Computed values

With r²SCAN with half a core hole, we obtain for an O atom (neighbours Ga at 1.86 Å (which has 4 O), Ga at 2.06 Å (4 O), In at 2.18 Å (6 O), In at 2.33 Å (6 O); 2.35 Å from the defect) at an O vacancy (charge 0; the missing O was bonded to 1 In and 2 Ga; nearest metals Ga at 1.6 Å, In at 1.7 Å, Ga at 2.4 Å, Zn at 2.6 Å and In at 3.4 Å) in a-InGaZnO (In:Ga:Zn = 3:1:1) (1 eV broadening applied, energy calibrant: measured ZnO peak) (remark: such values missed their lab check; a learned potential made the glass) an O K-edge absorption onset at a cross section of 0.25 Mb of 532.36 eV, an O K-edge absorption centroid position in the 528–548 eV window of 538.51 eV, an O K-edge NEXAFS peak position (1st of 2) of 534.4 eV and an O K-edge absorption peak energy (2nd of 2 peaks) of 539.1 eV.

With scalar-relativistic r²SCAN, we obtain for the antimony–mercury neutral-atom pair in isolation (positive sign corresponds to δ+ on Hg, lowest electronic state obtained) a dipole moment at R = 2.6 Å of -0.20 D, a dipole moment at R = 2.8 Å of -0.08 D and a dipole moment at R = 3 Å of -0.01 D.

Calculations on gaseous Al(acac)I2 (10 Pa in 100 Pa of N2, acac: acetylacetonate) with unimolecular rate theory on ωB97M-V//PBE0-D3(BJ) (remark: this method missed its lab check on main-group rates; faster routes may be missing) yield a log10 of an upper bound on the total one-step unimolecular decomposition rate in s⁻¹ at 100 °C of -27.9, a log10 of an upper bound on the total one-step unimolecular decomposition rate in s⁻¹ at 200 °C of -18.0, a log10 of an upper bound on the total one-step unimolecular decomposition rate in s⁻¹ at 300 °C of -12.4, a log10 of an upper bound on the total one-step unimolecular decomposition rate in s⁻¹ at 400 °C of -8.4 and a temperature at which the upper bound on the total single-step unimolecular decomposition rate constant reaches 0.01 s⁻¹ of 660 °C.

With HSE06 ΔSCF on r²SCAN geometries, we obtain for an In atom (neighbours O at 2.08, 2.09, 2.10, 2.11 and 2.15 Å; nearest metal Ga at 2.95 Å) in a-InGaZnO (In:Ga:Zn = 2:1:2) (melt-quench model no. 1, without defects) (remark: not checked against measurements; a learned potential made the glass) a core-electron binding energy shift ΔCEBE of In 3d from the In mean in the defect-free film of -0.40 eV.

With r²SCAN molecular dynamics, we obtain for the recoil ejection of O from the surface of initially clean W(110) with 1.2 O atoms added per nm² (primary knock-on atom O in the topmost position, 3 O–W bonds to the slab, directed along the normal toward vacuum, 0.85 nm² cell, 0 K) (remark: this method missed its lab check on differences between elements' cohesive energies; from the kinematics of one elastic head-on hit from behind, so not a sputtering threshold) an E_min for He ions to deliver the threshold recoil of 11.6 eV, an E_min for Ne ions to deliver the threshold recoil of 7.55 eV, an E_min for Ar ions to deliver the threshold recoil of 9.12 eV, an E_min for Kr ions to deliver the threshold recoil of 13.8 eV, an E_min for Xe ions to deliver the threshold recoil of 19.2 eV and a knock-on threshold (incident electron energy) of 51.7 keV.

Calculations on gaseous SiH3(nBu) (name: butylsilane) with ωB97M-V//ωB97X-D3(BJ) yield an energy of the relaxed cation relative to the cation at the neutral geometry of -0.91 eV.

Calculations on a surface Si atom (bonded to 2 Si and 3 Ti, and to O of the adsorbate; 0.1 Å above the adsorbate-free surface's top heavy atom) beside reacted N2O (split into N2 (on Ti) and O (on Si and Ti)) on clean C54-TiSi2(001) (surface coverage 0.64 nm⁻²) with r²SCAN ΔSCF on r²SCAN+rVV10 geometries (remark: its lab check passed, but had no case like this; the thin slab distorts; the surface is metastable, as it has a lower form; other products may be lower) yield a Si 2p3/2 core-electron binding energy (CEBE) from EF on a scale anchored to one measured line of 99.77 eV, a Si 2p3/2 relative binding energy (substrate line set to zero) of 0.80 eV, an initial-state contribution to the Si 2p3/2 core-level shift relative to the substrate peak of 0.70 eV and a final-state component of the Si 2p3/2 CLS (referenced to the substrate line) of 0.10 eV.

With PBE0-D3(BJ), we obtain for the gas-phase reaction AlCl2(OtBu) → AlCl2(OH) + Me2C=CH2 (remark: not checked against measurements) a ΔH_rxn at 298 K of 66.6 kJ mol⁻¹ and an entropy of reaction at 298 K and 1 bar of 183 J/(mol K).

With HSE06-D3(BJ)//r²SCAN+rVV10, we obtain for the reaction Al* + 3 F* + 3 HBr(g) → AlBr3(g) + 3 HF(g) at the added Al atom (originally bonded to 5 F) on α-AlF3(01-12) with one added AlF3 unit (1.92 nm² cell) (remark: r2SCAN+rVV10 missed its lab check on which materials etch) an overall reaction energy, normalised to the number of atoms removed of 3.58 eV.

Calculations on Ir in an interstitial position (Ir_i) in alpha-Al2O3 (spin-polarized, total moment 0 μB at charge state +1 and 1 μB at charge state 0) with HISS (remark: one charge is never the lowest (negative U); such values missed their lab check) yield an E(q = +1, Req of q = 0) − E(q = +1, Req of q = +1) of 2.26 eV, a Huang–Rhys factor in charge state +1, starting from the geometry of charge state 0 of 67, an effective harmonic phonon energy of the q = +1 potential energy curve in the +1/0 configuration coordinate diagram of 29 meV, an E(q = 0, Req of q = +1) − E(q = 0, Req of q = 0) of 2.23 eV, a Huang–Rhys factor in charge state 0, starting from the geometry of charge state +1 of 77 and an effective harmonic phonon energy of the q = 0 potential energy curve in the +1/0 configuration coordinate diagram of 25 meV.

With r²SCAN-D4/SMD//B3LYP-D4, we obtain for the aqueous cleavage of the Si-Si bond of SiH(SiH3)F-SiH3 (a cluster model of silicon) by OH⁻ (3 further explicit waters, etchant at 1 mol/L, associative path) (remark: this method missed its lab check) a ΔGRC relative to isolated reactants (T = 25 °C) of 33.9 kJ mol⁻¹, a free-energy difference at 25 °C (first intermediate, an adduct, minus separated reactants) of -13.1 kJ mol⁻¹, a ΔG(TS2, Si–Si cleavage) vs. separated reactants at 25 °C of 7.7 kJ mol⁻¹, a ΔG(separated reactants → Int2) at 25 °C, with the bond cleaved and a new substituent on the central atom of -2.0 kJ mol⁻¹ and a ΔG(separated reactants → product complex) at 25 °C of -108.5 kJ mol⁻¹.

With transition-state theory on rev-vdW-DF2//r²SCAN+rVV10, we obtain for the reaction Hf(NMe2)4 → Hf(NMe2)3* + NMe2* (with further changes of bonds; Hf(NMe2)4 = tetrakis(dimethylamido)hafnium) on HfO2(-111) (monoclinic, hydroxylated, terminal OH 2.3/nm², bridging OH 2.3/nm²) (cell footprint 1.31 nm², gas pressure set to 10 Pa) (remark: this method missed its lab check on sticking probabilities; other bonds change too; with estimated vibrations) a log10 of the site-normalized net reaction rate in s⁻¹ at 150 °C, with competing channels neglected of 3.9, a log10 of the site-normalized net reaction rate in s⁻¹ at 250 °C, with competing channels neglected of 4.1, a log10 of the site-normalized net reaction rate in s⁻¹ at 350 °C, with competing channels neglected of 3.6 and a log10 of the site-normalized net reaction rate in s⁻¹ at 450 °C, with competing channels neglected of 2.0.